DFT results

Task: estimate the HSE06 result for NiSc2NpO8 (C2/m).
Answer: largest sphere-integrated Ni moment magnitude 0.95 Bohr magnetons

Task: estimate the HSE06 result for Cl6 K1 Mn1 Rh1 (P312).
Answer: largest sphere-integrated Mn moment magnitude 4.49 Bohr magnetons

Q: What does HSE06 give for O6 Pa1 V3 (R3)?
A: The largest sphere-integrated V moment magnitude is 2.06 Bohr magnetons.

Q: What does HSE06 give for Cs1 Eu1 Fe1 O3 (Cmcm)?
A: The largest sphere-integrated Eu moment magnitude is 6.46 Bohr magnetons, the largest sphere-integrated Fe moment magnitude is 3.58 Bohr magnetons and the largest sphere-integrated O moment magnitude is 0.23 Bohr magnetons.